{"compound": "Ag3PS4", "space_group": "Pmn21", "system": "Ag 3d core level, reference: silver, in space group 225", "method": "r²SCAN", "binding energy with respect to the top of the valence band [eV]": 367.63, "binding energy shift ΔEB [eV]": -0.67, "initial-state contribution to the core-level shift [eV]": -1.58, "core-hole screening contribution to the binding energy shift [eV]": 0.91}
{"compound": "LiSr2CN2I3", "space_group": "No. 227", "method": "r²SCAN", "static dielectric constant": 11.0}
{"compound": "AuNdGe", "space_group": "No. 186", "system": "holes in the valence band", "method": "r2SCAN with spin–orbit coupling", "remark": "The undoped crystal's own electrons and holes change the coefficient by 10 μV/K or more up to 10²⁰ per cm³ at 300 K, up to 10²¹ at 600 K and up to 10²¹ at 900 K, and the second set's often at heavier doping and lower temperature too. Those values, of which some even have their sign reversed, hang on the overlap, and on giving electrons and holes the same relaxation time. r2SCAN can close a real gap", "thermoelectric power at room temperature and a carrier density of 1e+18 cm⁻³ [uV/K]": -9, "thermoelectric power at room temperature and a carrier density of 1e+19 cm⁻³ [uV/K]": -9, "thermoelectric power at room temperature and a carrier density of 1e+20 cm⁻³ [uV/K]": -8, "thermoelectric power at room temperature and a carrier density of 1e+21 cm⁻³ [uV/K]": 7}
{"compound": "AuCs3Ge4", "space_group": "No. 59", "method": "r²SCAN", "Cs-projected ⟨ωph⟩ [cm-1]": 50, "Au-projected ⟨ωph⟩ [cm-1]": 71, "Ge-projected ⟨ωph⟩ [cm-1]": 140}
{"compound": "GaAg2BO4", "space_group": "No. 82", "method": "HSE06", "electronic part of the relative permittivity (εel)": 4.05, "optical refractive index": 2.01, "optical anisotropy Δn": 0.024, "sub-bandgap reflectance": 0.113, "high-frequency polarizability α∞ [Å³ per formula unit]": 10.8}
{"compound": "MnThSe3", "space_group": "Cmcm", "method": "r²SCAN", "ΔE_hull [meV atom⁻¹]": 6, "cohesive energy [eV/atom]": 4.94, "theoretical density [g/cm³]": 7.21, "SOC-corrected formation energy [eV/atom]": -1.588}
{"compound": "beta-zirconium oxide phosphate", "method": "r²SCAN", "average total dielectric constant (electronic + ionic)": 10.8, "mean energy ⟨ħω⟩ of the polar phonon modes [meV]": 80, "average phonon energy [meV]": 60}
{"compound": "InZnAgF6", "space_group": "No. 163", "system": "300 K", "method": "r²SCAN", "phonon frequency below which 50% of the heat is carried for a grain size of 100 nm [cm-1]": 42, "phonon frequency below which 90% of the heat is carried for a grain size of 100 nm [cm-1]": 197}
{"compound": "RaN2", "space_group": "C2/c", "method": "r²SCAN", "remark": "without LO-TO splitting", "highest phonon wavenumber at q = 0 (without LO–TO splitting) [cm-1]": 1538}
{"compound": "NbRhSr4O8", "space_group": "No. 65", "system": "300 K", "method": "r²SCAN", "phonon frequency below which 50% of the heat is carried for a grain size of 100 nm [cm-1]": 121, "phonon frequency below which 90% of the heat is carried for a grain size of 100 nm [cm-1]": 506}
{"compound": "Bi2EuO4Cl", "space_group": "No. 123", "system": "300 K", "method": "r²SCAN", "median group velocity of heat-carrying phonons along the direction of lowest thermal conductivity [km s⁻¹]": 1.0, "τ_median of heat carriers along the axis of smallest κ [ps]": 25}
{"compound": "Co2MnAl", "space_group": "Fm-3m", "method": "r²SCAN", "αV/3 at room temperature [ppm/K]": 10.8, "linear thermal expansivity α averaged over the range 300–1000 K [ppm/K]": 12.3, "fully quasi-harmonic thermal expansion coefficient at room temperature [ppm/K]": 11.4, "electronic component αe of the coefficient of thermal expansion [ppm/K]": 0.5, "Gruneisen constant at room temperature": 1.80, "thermal pressure slope αV·KT at room temperature [MPa/K]": 5.8}
{"compound": "α-beryllium oxide", "system": "holes in the valence band", "method": "r2SCAN with spin–orbit coupling", "thermoelectric power at 900 K and a carrier density of 1e+18 cm⁻³ [uV/K]": 821, "thermoelectric power at 900 K and a carrier density of 1e+19 cm⁻³ [uV/K]": 622, "thermoelectric power at 900 K and a carrier density of 1e+20 cm⁻³ [uV/K]": 425, "thermoelectric power at 900 K and a carrier density of 1e+21 cm⁻³ [uV/K]": 235}
{"compound": "CoHf4P", "space_group": "No. 124", "method": "r²SCAN", "Δa/a0 in percent at a ΔV/V0 of 1%": 0.29, "% change in c per 1% change in cell volume": 0.41}
{"compound": "lithium orthothiostannate", "space_group": "No. 62", "method": "r²SCAN", "αh": 3.02, "hole polaron binding energy [meV]": 114, "hole-polaron mass m_pol [mₑ]": 2.2, "mean energy of the longitudinal polar phonons [meV]": 36}
{"compound": "In2Ag2TeSe3", "space_group": "No. 5", "method": "r2SCAN+rVV10", "rms displacement u_rms of Ag along [100] at T = 298 K [Å]": 0.200, "Ag rms displacement from equilibrium along b, ⟨u_b²⟩^(1/2), at 298 K [Å]": 0.215, "rms displacement of Ag along c at 298 K [Å]": 0.202, "rms displacement u_rms of In along [100] at T = 298 K [Å]": 0.135, "In rms displacement from equilibrium along b, ⟨u_b²⟩^(1/2), at 298 K [Å]": 0.140, "rms displacement of In along c at 298 K [Å]": 0.141}
{"compound": "NdFe3(BO3)4", "space_group": "R32", "method": "r2SCAN+U", "mean on-site interatomic force constant (IFC) for Nd [N/m]": 205, "mean on-site interatomic force constant (IFC) for Fe [N/m]": 253, "mean on-site interatomic force constant (IFC) for B [N/m]": 603, "mean on-site interatomic force constant (IFC) for O [N/m]": 330}
{"compound": "BeCd3Se4", "space_group": "No. 215", "method": "r2SCAN+rVV10", "E_f [eV/atom]": -0.74}
{"compound": "CaN3H13B2", "space_group": "No. 14", "method": "r2SCAN and r2SCAN+rVV10", "maximum polar-mode LO frequency ωLO [cm-1]": 3544}
{"compound": "Nb3HfO6", "space_group": "No. 148", "system": "600 K", "method": "r²SCAN", "phonon frequency below which 50% of the heat is carried for a grain size of 100 nm [cm-1]": 67, "phonon frequency below which 90% of the heat is carried for a grain size of 100 nm [cm-1]": 157}
{"compound": "BaCo(SO4)2", "space_group": "P-1", "method": "r2SCAN+U", "vibrational free energy F_vib at T = 50 K [meV atom⁻¹]": 88, "vibrational free energy F_vib at T = 100 K [meV atom⁻¹]": 86, "vibrational free energy F_vib at T = 200 K [meV atom⁻¹]": 75, "vibrational free energy F_vib at T = 298 K [meV atom⁻¹]": 58, "vibrational free energy F_vib at T = 600 K [meV atom⁻¹]": -27, "vibrational free energy F_vib at T = 1000 K [meV atom⁻¹]": -191}
{"compound": "AgAuAl2O4", "space_group": "P-6m2", "method": "r²SCAN", "remark": "signs depend on the cell's orientation", "piezoelectric coefficient e22 [C m⁻²]": -0.04}
{"compound": "Sn5CaTe6", "space_group": "No. 12", "method": "r2SCAN with spin–orbit coupling", "remark": "The undoped crystal's own electrons and holes change the coefficient by 10 μV/K or more up to 10¹⁸ per cm³ at 600 K and up to 10¹⁹ at 900 K, and the second set's often at heavier doping and lower temperature too. Those values hang on the gap, and on giving electrons and holes the same relaxation time. r2SCAN usually makes a gap too narrow. HSE06 gives these bands a gap of 0.51 eV", "undoped Seebeck coefficient along the third-best conducting direction at room temperature [uV/K]": 22, "undoped Seebeck coefficient along the third-best conducting direction at 600 K [uV/K]": -11, "undoped Seebeck coefficient along the third-best conducting direction at 900 K [uV/K]": 102}
{"compound": "(NH4)2SrFe(CN)6", "space_group": "P21/c", "system": "holes", "method": "HSE06 with spin–orbit coupling", "remark": "The holes are so heavy that they may hop rather than move in bands, which the calculation assumes", "thermoelectric power at room temperature and a carrier density of 1e+18 cm⁻³ [uV/K]": 759, "thermoelectric power at room temperature and a carrier density of 1e+19 cm⁻³ [uV/K]": 560, "thermoelectric power at room temperature and a carrier density of 1e+20 cm⁻³ [uV/K]": 362, "thermoelectric power at room temperature and a carrier density of 1e+21 cm⁻³ [uV/K]": 168}
{"compound": "Hg4Pt", "space_group": "No. 229", "system": "holes in the valence band", "method": "r2SCAN with spin–orbit coupling", "remark": "The undoped crystal's own electrons and holes change the coefficient by 10 μV/K or more up to 10²¹ per cm³ at 300 K, up to 10²¹ at 600 K and up to 10²¹ at 900 K, and the second set's often at heavier doping and lower temperature too. Those values hang on the overlap, and on giving electrons and holes the same relaxation time. HSE06 gives these bands no gap", "thermoelectric power at room temperature and a carrier density of 1e+18 cm⁻³ [uV/K]": 18, "thermoelectric power at room temperature and a carrier density of 1e+19 cm⁻³ [uV/K]": 18, "thermoelectric power at room temperature and a carrier density of 1e+20 cm⁻³ [uV/K]": 18, "thermoelectric power at room temperature and a carrier density of 1e+21 cm⁻³ [uV/K]": 12}
{"compound": "BeGeN2", "space_group": "No. 122", "method": "r²SCAN", "Frohlich constant for electrons": 0.661, "binding energy of the electron polaron [meV]": 71, "e⁻ polaron eff. mass [mₑ]": 0.43, "αh": 1.17, "hole polaron binding energy [meV]": 126, "hole-polaron mass m_pol [mₑ]": 1.2}
{"compound": "Cr3AlZn2S8", "space_group": "No. 166", "system": "600 K", "method": "r²SCAN", "a-axis phonon thermal conductivity κph [W/m·K]": 8.8, "κ_lat (b axis) [W/m·K]": 8.8, "lattice thermal conductivity along [001] [W/m·K]": 7.9}
{"compound": "GeVO4", "space_group": "Cmmm", "system": "at 600 K", "method": "r2SCAN+U", "grain-interior phonon thermal conductivity parallel to a at 100 nm grain size [W/m·K]": 7.3, "b-axis κph within one 100 nm crystallite [W/m·K]": 9.2, "κL along c in a single 100 nm grain [W/m·K]": 12}
{"compound": "Ba3CrO6", "space_group": "Cmc21", "system": "electrons", "method": "r2SCAN with spin–orbit coupling", "remark": "The undoped crystal's own electrons and holes change the coefficient by 10 μV/K or more up to 10¹⁹ per cm³ at 600 K and up to 10²⁰ at 900 K, and the second set's often at heavier doping and lower temperature too. Those values, of which some even have their sign reversed, hang on the gap, and on giving electrons and holes the same relaxation time. r2SCAN usually makes a gap too narrow. HSE06 gives these bands a gap of 1.86 eV; The electrons are so heavy that they may hop rather than move in bands, which the calculation assumes", "peak relaxation-time-normalized power factor at room temperature [×10¹⁰ W/(m K² s)]": 4.0, "peak relaxation-time-normalized power factor at 600 K [×10¹⁰ W/(m K² s)]": 3.0, "peak relaxation-time-normalized power factor at 900 K [×10¹⁰ W/(m K² s)]": 2.1}
{"compound": "BeMgS2", "space_group": "No. 122", "system": "holes in the valence band", "method": "HSE06 with spin–orbit coupling", "maximum power factor divided by relaxation time at room temperature with a Seebeck coefficient magnitude of at least 100 μV/K [×10¹⁰ W/(m K² s)]": 18}
{"compound": "Ti3Sr2O8", "space_group": "No. 12", "system": "n-type carriers", "method": "r2SCAN with spin–orbit coupling", "thermoelectric power at room temperature and a carrier density of 1e+18 cm⁻³ [uV/K]": -703, "thermoelectric power at room temperature and a carrier density of 1e+19 cm⁻³ [uV/K]": -505, "thermoelectric power at room temperature and a carrier density of 1e+20 cm⁻³ [uV/K]": -310, "thermoelectric power at room temperature and a carrier density of 1e+21 cm⁻³ [uV/K]": -129}
{"compound": "Bi2ZnCaBa", "space_group": "No. 36", "method": "r2SCAN and r2SCAN+rVV10", "electronic part of the relative permittivity (εel)": 14.0, "lattice contribution to the permittivity ε_latt": 7.43, "optical refractive index": 3.74, "optical anisotropy Δn": 0.116, "sub-bandgap reflectance": 0.334, "high-frequency polarizability α∞ [Å³ per formula unit]": 31.7}